RPBE ΔSCF on r2SCAN+rVV10 geometries run on bare Cu(100) slab, surface Cu atom (bonded to 2 H and 8 Cu; 0.1 Å above the adsorbate-free surface's top heavy atom) beside the adsorbed product of the step H2 → H* + H* (H2 dissociates at a bond to H), surface coverage 0.99 nm⁻² (remark: the product may have lower forms) finished: Cu 2p3/2 BE (vs. E_F, one-point calibration to experiment) = 932.80 eV, ΔBE(Cu 2p3/2) vs. the substrate peak = -0.01 eV
HSE06 ΔSCF on r2SCAN+rVV10 geometries run on clean Cu2O(111) slab, surface Cu atom (bonded to O, and to Cl of the adsorbate; 0.6 Å below the adsorbate-free surface's top heavy atom) beside intact adsorbed SiMe3Cl, surface coverage 0.81 nm⁻² (remark: its lab check passed, but had no case like this; another termination may be more stable; the surface is metastable, as it has a lower form; includes a rearrangement of the slab; its calibration, in a metal, may not carry over; at best metastable, as a reacted form is lower; less sure for a transition metal in a compound) finished: Cu 2p3/2 BE (vs. E_vac of the adsorbate-free surface, one-point calibration to experiment) = 937.86 eV